Calculated properties

Mg2N2Zn (110) in I4/mmm, tetragonal, 11.1 Å film by HSE03 => IP 4.7 eV
NiO3Sr (10-10) in P6_3mc, hexagonal, 4.6 Å film by r2SCAN meta-GGA => IP 4.2 eV
AsO6PtTl (11-20) in P312, trigonal, 10.2 Å film by r²SCAN-L => IP 6.7 eV
BrCs5H4 (010) in C2/m, monoclinic, 9.1 Å film by HSEsol => IP 3.8 eV
KRbSe5 (010) in Cm, monoclinic, 16.8 Å film by HSE06 hybrid DFT (remark: doubtful: the cells may differ in a second way, such as a distortion that only some of them made, so their differences needn't come from the stated change) => IP 4.7 eV
MnO6SrTe (11-20) in P312, trigonal, 10.2 Å film by r2SCAN meta-GGA => IP 6.2 eV
K3NbO2S2 in Fmm2, (110) surface, 10.3 Å film by HISS => IP 6.4 eV
AgBr4H2Rb (100) in I222, orthorhombic, 9.2 Å film by HISS => IP 6.6 eV
CaClInO2 (100) in C2/m, monoclinic, 21.6 Å film by HISS => IP 7.7 eV
RbCuC2 in P4/mmm, (110) surface, 6.3 Å film by r2SCAN meta-GGA => IP 4.5 eV
In2N2Sr (11-20) in P6_3/mmc, hexagonal, 7.0 Å film by GGA-PBEsol => IP 3.4 eV
F6NiSr (11-20) in R-3m, rhombohedral, 7.1 Å film by HSE06 hybrid DFT => IP 10.9 eV
Cl4Cu2KLi (001) in I222, orthorhombic, 12.0 Å film by GGA-PBEsol => IP 5.3 eV
ordered PbSe0.5Te0.5 (100) in I4_1/amd, tetragonal, 15.7 Å film by SCAN => IP 4.6 eV
O4PbZr (110) in I4_1/a, tetragonal, 7.4 Å film by GGA-PBEsol => IP 6.3 eV
Cl4K2O2Os (101) in I4/mmm, tetragonal, 16.3 Å film by GGA-PBEsol => IP 5.9 eV
PtSe4Te, Pt_Se (q = 0) defect (next to 2 Pt and 1 Te) in a sheet, 36-atom cell by GGA-PBEsol (remark: doubtful) => IP 5.0 eV
CKN (010) in Cc, monoclinic, 10.9 Å film by optB86b-vdW => IP 6.1 eV
Cd4HgSeTe4 in Cm, (010) surface, 4.5 Å film by HISS => IP 6.1 eV
FSe2SrY (101) in P4/nmm, tetragonal, 7.8 Å film by EV93 => IP 3.8 eV
fluorite-type F2Ra (311), 9.5 Å film by HISS => IP 8.0 eV
Al3As2InSb2 (11-20) in P3m1, trigonal, 6.4 Å film by HSE06 hybrid DFT => IP 5.4 eV
Li2BaGeO4 in I-42m, (100) surface, 10.8 Å film by HISS+SOC => IP 7.5 eV
BiSb3Se4Te2 in Cm, monoclinic, 2D slab, 2 layers by r²SCAN+D3(BJ) (remark: doubtful) => IP 5.5 eV
Ga3NPAs in Imm2, (100) surface, 5.5 Å film by MGGAC => IP 5.2 eV
ClF2GeRb (010) in P2_1/m, monoclinic, 15.0 Å film by r²SCAN-L => IP 6.0 eV
Cd2MgSSe2 (010) in Imm2, orthorhombic, 12.6 Å film by vdW-DF => IP 6.1 eV
Ba2CaS3 (010) in Immm, orthorhombic, 12.3 Å film by sX-LDA => IP 4.9 eV
Gd2O7Si2 (010) in P2_1/c, monoclinic, 5.5 Å film by HSE06 hybrid DFT => IP 6.9 eV
ordered LaAs0.5Sb0.5 (110) in P4/mmm, tetragonal, 9.4 Å film by HISS+SOC (remark: doubtful: this k-mesh is coarse for a metal) => IP 3.9 eV
Cd4S4SeZn (11-20) in R3m, rhombohedral, 8.2 Å film by DFT-LDA => IP 6.0 eV
S4Se2SnW2, 2D slab by PBE0@PBE (remark: doubtful) => IP 6.4 eV